strontium indate (Fd-3m) | the study of doping limits (r²SCAN, against HSE06's band edges) | p-type doping limit above the VBM 1.87 eV | n-type Fermi-level limit below EC -0.77 eV